PBEsol predicts that Sn2CdMgPb2Se6 in C2 (remark: doubtful: it relaxed to a cell whose proportions differ from the given one's by over 8%) has a mean atomic volume of 25.5 Å³/atom.
r2SCAN+SOC gives the (0 0 1) CsI2Br surface in Pnma (4.8 Å thin film) (remark: doubtful: it includes the strain energy of another functional's geometry) an E_surf of 0.10 J m⁻².
HSE12 gives N substituting for S (site 1 of 3) in NbW3S3Se5 in P3m1 (1 in 9) a D(E) averaged from about 0.4 eV below to about 0.4 eV above E_F of 0.229 states/eV per atom.
PBEsol gives the (0 0 1) Sc3Se2S surface in Immm (5.7 Å thin film) an E_surf of 0.83 J m⁻².
LAK predicts that the titanium copper selenide Ti4CuSe8 in I-4m2 has a D(E) averaged from about 0.4 eV below to about 0.4 eV above E_F of 0.519 states/eV per atom.
HSE06 gives the indium gallium aluminum antimonide In2GaAl2Sb5 in I-4m2 a ΔE_f of -0.24 eV atom⁻¹.
PBEsol gives Ir4Ta2ScYSbP3 in Pm (remark: doubtful) a hole effective mass m_h* harmonically averaged over directions of 0.649 m0.
HSE06 predicts that a (1 0 0)-oriented surface of yttrium zinc rhodium germanide YZnRhGe2 in I-4m2 (8.0 Å thin film) has a D(E) averaged from about 0.2 eV below to about 0.2 eV above E_F of 0.284 states/eV per atom.
PET-OMat-S (machine-learned potential) predicts that a neutral vacant titanium site (13-fold site) in intermetallic Ti4CoPd in P4/mmm (24-atom simulation cell, with respect to the elemental phases) has a ΔE_f of 2.86 eV.
PET-MAD-S 1.6 (machine-learned potential) gives Ag2RaSiSe4 in I222 (remark: doubtful: it relaxed to a cell whose proportions differ from the given one's by over 8%) a mean atomic volume of 27.6 Å³/atom.
r2SCAN predicts that the (1 0 0) ordered W0.8Mo0.2 surface in I4/m (7.0 Å thin film) has a vacuum work function of 4.26 eV.
PBEsol gives ordered Hf0.8Zr0.2Co in P4/mmm (remark: doubtful) a D(E) averaged from about 0.2 eV below to about 0.2 eV above E_F of 1.019 states/eV per atom and a maximum local spin moment of 0.802 Bohr magnetons.
r2SCAN predicts that neutral antisite phosphorus on the zinc sublattice in Zn2AcPN4 in I-42m (supercell of 32 atoms) has a net spin magnetic moment per cell of 1 Bohr magnetons and a maximum local spin moment of 0.170 Bohr magnetons.
PBEsol gives a neutral vacant aluminum site (site 6 of 6) in Al6PAs3Sb2 in P3m1 (48-atom simulation cell, with respect to the elemental phases) (remark: doubtful) a ΔE_f of 1.85 eV.
HSE06 predicts that a (0 1 0)-oriented surface of scandium zirconium nitride Sc5ZrN6 in C2/m (9.5 Å thin film) has a D(E) averaged from about 0.2 eV below to about 0.2 eV above E_F of 0.164 states/eV per atom.
PBEsol+DMFT predicts that a magnesium-on-manganese substitution in manganese iridium germanide Mn4Ir7Ge6 in Im-3m (substituted fraction x = 1/8) (remark: not the ground state) has a largest long-lived d-shell local moment in the paramagnetic state of 3.875 Bohr magnetons and an instantaneous d-shell moment (maximum over sites) of 3.984 Bohr magnetons.